DFT results

Calculations on a Zn atom (bonded to 4 O; 2.43 Å from the defect) at interstitial H (charge -1; as H on metal; nearest metals Ga at 1.6 Å, Zn at 2.0 Å, Zn at 2.4 Å, Ga at 3.1 Å and Zn at 3.1 Å) in a-InGaZnO$_{4}$ obtained at a quenching rate of 3 K ps⁻¹ with r2SCAN (remark: not checked against measurements; a learned potential made the glass; usually not the lowest form at this charge; without the cell's charged background, about 0.2 eV higher per unit of positive charge; with the core hole its sign may differ) yield a Zn 1s binding energy shift in the initial-state approximation, relative to the Zn mean in the pristine film of -0.35 eV and a Zn 1s binding energy shift in the initial-state approximation, relative to the same atom without the defect of 0.24 eV.